Calculations on B2NP (11-20) [P3m1, No. 156] (7.2-Å-thick slab) with revPBE (remark: doubtful: it includes the strain energy of another functional's geometry) yield a surface energy σ of -0.13 J m-2. Calculations on the (11-20) surface of MoN [P63/mmc] (5.7 Å film) with MACE-MPA-0 (machine-learned potential) yield a surface energy σ of 1.88 J m-2. With DFT (PBE), we obtain for SrGe2 (11-20) [P-3m1, No. 164] (8.4-Å-thick slab) a surface energy σ of 0.59 J m-2. With revPBE, we obtain for NiCu2Al3 (10-10) [P-3m1, No. 164] (10.7-Å-thick slab) (remark: doubtful: it includes the strain energy of another functional's geometry) a surface energy σ of 1.15 J m-2.